DFT results

Calculations on the tetragonal InCu3(100) surface (No. 139) (thickness t = 7.6 Å) with HSE06 (remark: doubtful) yield an average DOS within approximately ±0.2 eV of the Fermi level of 0.260 states/eV per atom.
With r²SCAN+rVV10, we obtain for the orthorhombic CrV5(100) surface (No. 65) (thickness t = 4.1 Å) an average DOS within approximately ±0.2 eV of the Fermi level of 1.495 states/eV per atom.
With GAM, we obtain for monoclinic Sn4Ni2Co (No. 12) an average DOS within approximately ±0.2 eV of the Fermi level of 0.543 states/eV per atom.
Calculations on the orthorhombic InNbTi2(001) surface (No. 63) (thickness t = 4.7 Å) with HSE12s (remark: doubtful: the cells may differ in a second way, such as a distortion that only some of them made, so their differences needn't come from the stated change) yield an average DOS within approximately ±0.2 eV of the Fermi level of 0.878 states/eV per atom.